| Crystal | Case | Theory | Remark | Segregation energy from a substitutional site in bulk NiAl (negative if bound) [eV] |
|---|---|---|---|---|
| P_Al at the Σ5 (210)[001] STGB of CsCl-type NiAl | replacing the least crowded aluminum atom, one solute atom for every 0.73 nm² | r2SCAN | not checked against measurements | -1.06 |
| substitutional Ta on Al sites at the NiAl(110)/O-terminated α-quartz SiO<sub>2</sub>(0001) coincidence interface | substituting for Al 1.0 Å from the interface plane, one solute atom per 1.74 nm², matched at 15:8 surface cells, rotated by 30°, SiO<sub>2</sub> strained by 2.9% and 0.8% | r2SCAN | not checked against measurements; an idealized interface, with no sites tried inside the SiO2; the partner has distorted | -0.76 |
| Ru substituting for Al at the coincidence interface of NiAl(110) with Si-terminated 3C-SiC(111) | solute occupying the most open Al site, one per 1.16 nm², surface cells matched 10:14, rotated by 10.9°, SiC strained 1.4% and -0.6% | r2SCAN | not checked against measurements; an idealized interface, with no sites tried inside the SiC | -0.49 |
| Cu substituting for Ni at the coincidence interface of NiAl(110) with two sheets of graphene | substituting on the most compressed Ni site, one solute atom per 1.04 nm², matched at 9:20 surface cells, rotated by 30°, graphene strained by 0.8% and -1.2% | r²SCAN+rVV10 | not checked against measurements; an idealized interface, with no sites tried inside the graphene | -0.07 |
| Ta substituting for Ni at the coincidence interface of NiAl(110) with bcc Ta(110) | solute on the most compressed Ni site, 1 solute per 0.70 nm², 2:3 surface-cell match, 0° rotation, Ta strained 0.1% and 0.1% | r2SCAN | not checked against measurements; an idealized interface, with no sites tried inside the Ta | 0.06 |